DD-PBE0 on HSE06 geometries gives a rhodium interstitial defect in α-aluminum(III) oxide (space group R-3c) (charge +1, spin 1, about S6 symmetry, nucleus: Al with 6 O at 1.85 to 1.97 Å, 6.61 Å from the atom with the most spin, mean of 6 alike) a ²⁷Al quadrupolar coupling constant of 2.16 MHz and a site spin magnetisation (Voronoi-cell integration) of 0.000 electrons.
DD-PBE0 on HSE06 geometries gives Mn on Al's site in wurtzite AlN (space group P63mc) (charge 0, spin 2, about C3v symmetry, nucleus: Al with 4 N at 1.88 to 1.91 Å, 3.09 Å from the atom with the most spin, mean of 3 alike) a ²⁷Al quadrupolar coupling constant of -2.59 MHz and a site spin magnetisation (Voronoi-cell integration) of 0.007 electrons.